DFT results

amorphous oxide of Ga and Zn in the atomic ratio 1:1, Zn atom (with a share of the trapped electrons; neighbours O at 1.92, 2.04 and 2.14 Å; nearest metal Ga at 2.35 Å; 2.36 Å from the defect) at an O vacancy holding one H (charge -1; as H on metal; the missing O was bonded to 2 Ga and 1 Zn; nearest metals Ga at 1.8 Å, Ga at 1.8 Å, Zn at 2.4 Å, Zn at 3.0 Å and Zn at 3.3 Å)
functional: HSE06 ΔSCF on r²SCAN geometries
remark: not checked against measurements; a learned potential made the glass; metals trap two of the electrons; without the cell's charged background, about 0.2 eV higher per unit of positive charge
core-electron binding energy shift ΔCEBE of Zn 2p from the Zn mean in the defect-free film: -0.11 eV

beta-Si3N4 [P63/m], interstitial H next to interstitial H, net spin 1 μB at charge -1 and 0 μB at charge -2, in a metastable form at charge -2
functional: HSE06 + one-dimensional multiphonon theory
remark: one charge is never the lowest (negative U); the pair isn't bound at some charges; such values missed their lab check badly, and real capture can be far faster
direct multiphonon electron capture cross-section at 300 K, charge state -1: 8.1e-22 cm²
direct multiphonon electron capture cross-section at 150 K, charge state -1: 1.2e-24 cm²
direct multiphonon electron capture cross-section at 450 K, charge state -1: 2.4e-20 cm²
electron capture coefficient C<sub>n</sub> at 300 K by direct multiphonon capture, initial charge state -1: 1.1e-14 cm³/s
E<sub>σ</sub> for electron capture near 300 K, initial charge state q = -1: 0.24 eV

surface reaction Al(CH<sub>3</sub>)<sub>2</sub>* → Al(CH<sub>3</sub>)* + CH<sub>3</sub>* on θ-phase CuAl<sub>2</sub>(101) (Al/Cu termination)
functional: rev-vdW-DF2
length of the breaking Al-C bond in the transition state: 2.56 Å
ν‡ (magnitude of the imaginary frequency, fixed slab): 86 1/cm
net Bader charge on the adsorbate in the activated complex: 0.13 e
ΔZPE‡ (forward): 0.00 eV

Ru [P63/mmc], ordered alloy with Cr on 1 of 16 Ru sites, neutral Ru15Cr cell of symmetry P-6m2, in tension along [0001], other stresses relaxed
functional: r2SCAN
ΔV/V<sub>0</sub> at 15% tensile strain: 9.5 %

ZrHfO<sub>4</sub> [#2], point defect K<sub>Hf</sub>, ordered alloy
functional: r2SCAN
distance between K and its nearest neighbor O in the -3 charge state: 2.31 Å
K off-site displacement, q = -3: 0.11 Å

amorphous oxide of In and Ga in the atomic ratio 2:1, In atom (neighbours O at 2.08, 2.09, 2.14 and 2.19 Å; H at 1.83 Å; nearest metal In at 3.29 Å; 1.83 Å from the defect) at two interstitial H from a split H2 (charge 0; as one H on metal and a hydroxyl; the metals nearest to either H are In at 1.8 Å, Ga at 2.6 Å, In at 2.7 Å, In at 2.7 Å and In at 2.8 Å)
functional: HSE06 on r²SCAN geometries
remark: such values missed their lab check, which had only other elements; a learned potential made the glass
¹¹⁵In quadrupole coupling C_Q (eQV_zz/h): 259 MHz
asymmetry η<sub>Q</sub> of the quadrupole coupling tensor: 0.45

anatase-phase TiO<sub>2</sub> in which 4 Zn and 8 Ta replace Ti atoms in a cell of 12 formula units, stress-free P-1 cell, most stable atomic arrangement found, axes from the ideal anatase unit cell (a ≤ b)
functional: LDA
remark: the same calculation in PBEsol on the r2SCAN+rVV10 structure missed its lab check
a-axis high-frequency permittivity ε<sub>∞</sub>: 4.91
high-frequency relative permittivity ε<sub>∞</sub> in the b direction: 5.03
optical permittivity ε<sub>∞</sub> along c: 4.63

RuO<sub>2</sub> [#136], cleavage along the (101) plane, structure type: rutile, bulk interlayer distance at the cut: 0.99 Å, termination: O on each side
functional: PBEsol on rescaled r²SCAN geometries
remark: not checked against measurements; alternating moments, which are left out, would lower it
unrelaxed work of separation (both surfaces combined): 3.76 J/m²
peak cohesive stress in unrelaxed cleavage, approximated by the stress at r2SCAN's peak-stress opening: 39.5 GPa

InAlP2 [P-4m2], interstitial Ni, in the growth that favours it most, with chemical potentials relative to the elements of -0.47 eV for Ni
functional: r²SCAN with HSE06 band edges
remark: a lower state may be missing; not checked against measurements
formation energy at the VBM for charge state +2: 0.73 eV
formation energy at the VBM for charge state +1: 0.85 eV
formation energy at the VBM for charge state 0: 1.55 eV
formation energy with the Fermi level at midgap: 1.55 eV

H atom transfer from adsorbed CH<sub>2</sub>CH<sub>2</sub>NCH<sub>2</sub> to the Al-terminated Ni<sub>2</sub>Al<sub>3</sub>(10-11) surface, leaving CH<sub>2</sub>CHNCH<sub>2</sub>*
functional: rev-vdW-DF2
remark: not checked against measurements
reaction energy relative to isolated adsorbed species, without coadsorbate interactions: -0.30 eV

Ti(CH3)Cl3 adsorbed on Al-terminated γ-TiAl(110) precovered with 6.6 C2H5 per nm², 1.37 nm² of surface per periodic cell
functional: rev-vdW-DF2
remark: the surface itself rearranges; an adsorbed state may be short-lived; may include a further rebuilding of the surface
adsorbate Ti–C bond length: 2.05 Å
adsorbate C–H bond length: 1.10 Å
longest Ti–Cl bond in the adsorbed species: 2.21 Å

gas-phase protolysis Pt(CH3)2(cod) + (CH3)3CNH2 → Pt((CH3)3CNH)(CH3)(cod) + CH4, cod: 1,5-cyclooctadiene
functional: ωB97M-V//ωB97X-D3(BJ)
κ<sub>Eckart</sub> (highest TS, 100 °C): 11
κ<sub>Eckart</sub> (highest TS, 200 °C): 3.5
κ<sub>Eckart</sub> (highest TS, 300 °C): 2.2
κ<sub>Eckart</sub> (highest TS, 400 °C): 1.7

metathesis reaction MoCl<sub>5</sub> + In(CH<sub>3</sub>)<sub>3</sub> → Mo(CH<sub>3</sub>)Cl<sub>4</sub> + In(CH<sub>3</sub>)<sub>2</sub>Cl in the gas phase
functional: PBE0-D3(BJ)//ωB97X-D3(BJ)
remark: not checked against measurements
enthalpy change from reactants to products at 298 K: -81.9 kJ mol⁻¹

B penetration TS at NiSi(010) (Ni/Si-terminated), b < a < c, B coverage 1.7 nm⁻², linking the lowest-energy adsorption site and the lowest-energy site no deeper than 2.15 Å
functional: rev-vdW-DF2
maximum host-atom displacement: 1.34 Å
lattice distortion energy of the host: 1.98 eV

amorphous oxide of In and Zn in the atomic ratio 5:1, O atom (bonded to 2 In and 2 Zn; 3.45 Å from the defect) at interstitial H (charge -1; as a hydroxyl; nearest metals Zn at 2.2 Å, In at 2.4 Å, In at 2.5 Å, In at 2.7 Å and In at 3.1 Å)
functional: r2SCAN
remark: such values missed their lab check; a learned potential made the glass; the structure isn't a minimum in HSE06; it may ionize in a larger cell; metals trap two of the electrons, and in HSE06 such forms are almost never as stable as charge +1; includes a lasting rearrangement of the glass
¹⁷O NMR quadrupolar coupling parameter C_Q: 2.45 MHz
asymmetry η<sub>Q</sub> of the quadrupole coupling tensor: 0.56

HfO<sub>2</sub>/SiO<sub>2</sub>/Si(001), Si atom (bonded to 4 O at 1.58 to 1.85 Å; 3.1 Å from the defect's centre; 2.2 Å into the amorphous SiO2 from the Si/SiO2 interface at the channel's lower face) at an O vacancy (charge +2; 2.6 Å into the amorphous SiO2 from the SiO2/HfO2 interface nearest the channel's lower face) in a stack
functional: HSE06 ΔSCF
remark: atoms' shifts narrowly missed their lab check; one small model of the interface; includes a wider rearrangement of the stack; atoms move off their sites; the frozen core made Si's shifts 12% too large in test molecules; not converged with the cell's size
XPS binding-energy shift of Si 2p from the same atom's defect-free value: 1.81 eV

monoclinic HfO<sub>2</sub> [#14], nearest-neighbor Li<sub>i</sub>–Sr<sub>Hf</sub> pair, total magnetic moment 1 μB for q = 0 and 0 μB for q = -1, metastable configuration at q = -1
functional: r2SCAN
remark: one charge is never the lowest (negative U); such barriers missed their lab check, and real ones can be far lower
electron capture barrier E<sub>b</sub> (classical, CCD, initial charge state q = 0): 1.24 eV

low-k OSG Si-C scission by 2 HF (aqueous, cluster model Si(OH)<sub>2</sub>F-CH<sub>3</sub>), 3 additional explicit water molecules, 1 M preassociated etchant, associative pathway
functional: ωB97M-V/SMD//B3LYP-D4
remark: this method missed its lab check
complexation free energy at 25 °C (reactant complex minus separated reactants): 20.2 kJ mol⁻¹
Gibbs free energy of the first transition state (Si-F bond formation) relative to the separated reactants at 25 °C: 55.3 kJ mol⁻¹
free energy of intermediate 1 (adduct) at 25 °C with respect to the separated reactants: 41.0 kJ mol⁻¹
ΔG‡ of TS2 measured from the separated reactants at 25 °C (Si–F formation with 2 H transfers): 92.4 kJ mol⁻¹
free energy of intermediate 2 (an adduct) with respect to the isolated reactants at 25 °C: 24.3 kJ mol⁻¹
G<sub>rel</sub>(TS3) referenced to separated reactants, Si-C bond cleavage plus H transfer, 25 °C: 138.2 kJ mol⁻¹

α-cristobalite SiO2(101) with 4.9 single silanols per nm², C atom (in C7H9Mn; bonded to H, 2 C and Mn; one of 4 alike) of the adsorbed product of the step O-H* + Mn(EtCp)2 → O-Mn(EtCp)* + EtCpH, coverage 0.61 per nm²
functional: r²SCAN on r²SCAN+rVV10 geometries
remark: the product may have lower forms
ground-state QTAIM charge of C: -0.20 e
Bader charge of C with the core hole (hole charge included): -1.27 e
change in adsorbate Bader electron population from the ground state to the core-hole state (overestimates electron transfer): 0.12
difference between the highest and lowest initial-state C 1s shifts of like atoms: 0.20 eV

the gas-phase protolysis SiH(N(CH3)2)3 + N2H4 → SiH(N(CH3)2)2(NHNH2) + HN(CH3)2
functional: transition-state theory with Eckart tunneling on PW6B95-D3(BJ)//ωB97X-D3(BJ)
remark: the same calculation in ωB97M-V missed its lab check on rates
log10 of the bimolecular rate constant in cm³/(molecule·s) at 100 °C (high-pressure limit): -30.0
log10 of the bimolecular rate constant in cm³/(molecule·s) at 200 °C (high-pressure limit): -27.0
log10 of the bimolecular rate constant in cm³/(molecule·s) at 300 °C (high-pressure limit): -24.9
log10 of the bimolecular rate constant in cm³/(molecule·s) at 400 °C (high-pressure limit): -23.4

AlEt3 adsorbed on GaN(0001), with NH2 on three in four of the top Ga atoms and NH3 on the rest, associative (non-dissociative) adsorption at 0.95 nm⁻²
functional: HSE06-D3//r²SCAN+rVV10
remark: not checked against measurements; the slab has an unscreened polarization field; counts from the monomer, though the vapour can be largely dimers
energy of adsorption, negative when adsorption is favorable: -1.23 eV

Au [Fm-3m], Ag on Au's site
functional: r2SCAN
remark: not checked against measurements
solution energy of Ag relative to bulk Ag: -0.23 eV

reaction Ru(dmbd)(CO)3* → Ru(dmbd)(CO)2* + CO* on Al-terminated RuAl(100) precovered with 4.3 C2H5 per nm², 1.61 nm² cell, dmbd: 2,3-dimethylbutadiene
functional: harmonic transition-state theory on r²SCAN+rVV10//rev-vdW-DF2
remark: the same calculation in rev-vdW-DF2 missed its lab check on clean surfaces' barriers; the saddle has no imaginary mode on a rigid slab; may be too fast, as any rise to the separated fragments isn't counted
log10 of the forward rate coefficient in s⁻¹ at 200 °C: -1.3
log10 of the forward rate coefficient in s⁻¹ at 300 °C: 0.6
log10 of the forward rate coefficient in s⁻¹ at 400 °C: 1.9
log10(reaction probability per collision from the gas) at 300 °C, site blocking by the layer ignored: -12.2

alpha-Al<sub>2</sub>O<sub>3</sub> [#167], nearest-neighbor Y<sub>Al</sub>–Mg<sub>Al</sub> pair, charge 0, spin 1/2, about C1 symmetry, nucleus: Al with 6 O at 1.85 to 1.98 Å, 1.87 Å from the atom with the most spin
functional: r²SCAN on HSE06 geometries
²⁷Al quadrupolar coupling constant: -2.04 MHz
net unpaired spin inside the atomic Voronoi polyhedron: -0.005 electrons

post-reaction adduct of the gas-phase exchange reaction TaBr<sub>5</sub> + Al(N(CH<sub>3</sub>)<sub>2</sub>)3 → Ta(N(CH<sub>3</sub>)<sub>2</sub>)Br<sub>4</sub> + Al(N(CH<sub>3</sub>)<sub>2</sub>)2Br, multiplicity: singlet
functional: ωB97X-D3(BJ)
ΔS(298 K, 1 bar) relative to separated reactants: -226.9 J/(mol K)
Ta–N distance for the extra bond between the two reactants: 2.23 Å
Ta–N Mayer BO (additional inter-reactant bond): 0.67
Hirshfeld fragment charge (first reactant): -0.07 e

zinc-blende GaAs, nearest-neighbor V<sub>As</sub>–C<sub>As</sub> pair, charge +2, Cs symmetry, local vibrational mode: the highest of 3, mainly a stretch of Ga-C
functional: HSE06 at r²SCAN's lattice
harmonic vibrational frequency (64-site supercell, single k-point): 650 1/cm

second transition state for Si–O bond breaking in SiO<sub>2</sub> wet etching by aqueous F⁻ (cluster model Si(OH)<sub>2</sub>F-OSi(OH)<sub>3</sub>), 1 further explicit water, etchant at 1 mol/L, associative path; at this point: Si-O breaks
functional: B3LYP-D4/C-PCM
d(Si–O) for the bond to the leaving group: 2.507 Å
imaginary frequency (absolute value): 131 1/cm

Zr<sub>2</sub>Al<sub>2</sub>O<sub>7</sub> in non-crystalline form, reaction Zr-O + HCl → Zr-Cl + H-O of one molecule with one Zr-O bond, in the reaction product, at one Zr–O bond (2.06 Å) selected for a low-lying transition state, attacked Zr with 7 O neighbours, leaving O with 1 Al and 2 Zr neighbours at 101° and 137° to the bond
functional: r²SCAN+rVV10
remark: a learned potential made the glass; other bonds change too; the molecule falls apart with no barrier; the attacked bond doesn't fully break
d(Zr–O) between the attacked and leaving atoms: 2.31 Å
distance from the molecule-derived Cl to the attacked Zr site: 3.09 Å
Cl–H distance (Cl from the molecule, H the transferred atom): 2.09 Å
interatomic distance between the departing O and the migrating H: 0.99 Å

clean (100) surface of CoO, reaction Co(acnac)* + Hacnac(g) → Co(acnac)2* + H* (on O) (acnac = 4-iminopent-2-en-2-olate) at a top Co atom (originally bonded to 5 O), simulation cell with a 1.42 nm² cross-section parallel to the surface
functional: rev-vdW-DF2//r²SCAN+rVV10
remark: not checked against measurements; another spin state is close in energy; its electronic state is in doubt
energy change on ligand uptake: -1.88 eV

surface reaction AlH(CH<sub>3</sub>)I* → AlH(CH<sub>3</sub>)* + I* over η2-CuAl(001) (Al/Cu termination, b < c < a setting)
functional: optB88-vdW//rev-vdW-DF2
remark: the same calculation in rev-vdW-DF2 missed its lab check
activation energy from the adsorbed reactant: 0.18 eV
transition-state energy referenced to the vapor-phase reactant: -2.06 eV

otherwise H-covered Si(001)-2×1 with unrebonded SB steps, reaction Si3H8(g) → SiH(SiH3)2* + H* (dissociative adsorption) at two neighbouring atoms of a step's edge (bare Si and bare Si), 4.73 nm² cell
functional: transition-state theory on r²SCAN+rVV10
remark: this method missed its lab check on barriers; a spin crossing wasn't calculated; its electronic state is in doubt
log10 of the rate coefficient in s⁻¹ for crossing the barrier out of the adsorbed state at 800 °C: 11.3
log10 of the rate coefficient in s⁻¹ for crossing the barrier out of the adsorbed state at 1000 °C: 11.6

pristine (111) facet of Ir, ordered monolayer of the phosphonic acid C2H7O3P (R-PO(OH)2 → RPO3H* + ½ H2, R = ethyl)
functional: r²SCAN+rVV10 on rev-vdW-DF2 geometries
remark: this kind of calculation missed its lab check
most favourable monolayer density in terms of energy per molecule (of 3.93, 4.49 and 5.24): 3.93 molecules/nm²